Simulation summary

CH₃C(C)CH₂/Ru(0001) adsorption system / RPBE//rev-vdW-DF2 (remark: the same calculation in rev-vdW-DF2 missed its lab check) / E_form using CH₄ gas and H₂ gas as references: 4.05 eV
Cl_O in a-InGaZnO₄, O site originally coordinated by Ga (1.82 Å), Zn (2.01 Å) and In (2.11 Å), E_F at the CBM, referenced to ½Cl₂ and ½O₂ / HSE06 hybrid DFT (remark: a learned potential made the glass; not checked against measurements; one site in one model; the ion has left its site, so it's more like an interstitial near a neutral vacancy) / defect formation energy E^f[X^q] for q = -1: 2.90 eV
Mo(CH2CHCH2)Cp adsorbed on Mo(110) / optB88-vdW//rev-vdW-DF2 (remark: the same calculation in rev-vdW-DF2 missed its lab check) / formation energy w.r.t. Mo(s) + CH₄(g) + H₂(g): 6.14 eV
CH on Al-terminated θ-CuAl₂(001) / rev-vdW-DF2 (remark: this method missed its lab check) / E_form using CH₄ gas and H₂ gas as references: 0.74 eV